DFT results

Crystal & Symmetry & Case & experiment & Method & Remark & Result \\
\hline
rhombohedral CdHgS2 & #160 & P-on-S substitution (next to 3 Cd and 1 Hg), 1 of 14 replaced & - & DFT (r2SCAN) & doubtful & net spin moment of the cell 0.249 μB; largest spin moment on one atom 0.044 μB \\
orthorhombic CaCl2 & #58 & (001) face, film thickness 10.3 Å & bulk CaCl2 (Pnnm): band gap = 10.5 eV (single crystal, XPS and quantum yield) & optB88-vdW & - & calculated band gap 5.1 eV \\
monoclinic ZrHf5N6 & #12 & - & - & DFT-PBEsol & - & volume 12 Å³ per atom \\
ZrWC2 & P-6m2 & (11-20) surface, 7.6 Å film & - & PET-OMAD-S (machine-learned potential) & - & surface energy 2.7 J/m² \\
monoclinic CoMoS2Se2 & #8 & - & - & MACE-MPA-0 (machine-learned potential) & doubtful: it includes the strain energy of another functional's geometry & energy of formation -0.4 eV per atom \\
rhombohedral TiMnO3 & #161 & neutral vacant Mn site, 40 atoms per supercell & - & DFT-PBE & - & net spin moment of the cell 3 μB; largest spin moment on one atom 4.534 μB \\
zinc-blende InSb & #216 & - & formation enthalpy = -7.44 kcal/mol, or -0.161 eV/atom (298 K) & PBEsol+D3(BJ) & doubtful: it includes the strain energy of another functional's geometry & energy of formation 0.0 eV per atom \\
dhcp Al & #194 & - & Al (cubic, Fm-3m): density = 2.7 g/cm³ (293 K) & DFT-PBEsol & - & lattice constant a 2.824 Å; lattice constant c 9.403 Å; density 2.760 g/cm³; mean distance to the nearest neighbour 2.824 Å; shortest distance between two atoms 2.824 Å \\
Ba2ZrTiO6 & Fm-3m & - & - & LDA+U & - & volume 13 Å³ per atom \\
trigonal LiCuCl2 & #156 & - & - & PET-OMat-S+D3(BJ) (machine-learned potential) & - & shear modulus (Hill average) 7.79 GPa; Young's modulus (Hill average) 22.05 GPa; elastic constant C11 58.34 GPa; elastic constant C12 46.29 GPa; elastic constant C13 29.73 GPa; elastic constant C33 65.79 GPa \\
CoSn2 & I4/mcm & (101) surface, 6.1 Å film & - & r²SCAN+rVV10 & - & work function 4.4 eV \\
SmCd & Pm-3m & (110) surface, 5.5 Å film & - & DFT (r2SCAN) & - & density of states within about 0.2 eV of the Fermi level 1.956 states/eV per atom; spin polarisation near the Fermi level 59.67 %; largest spin moment on one atom 5.521 μB \\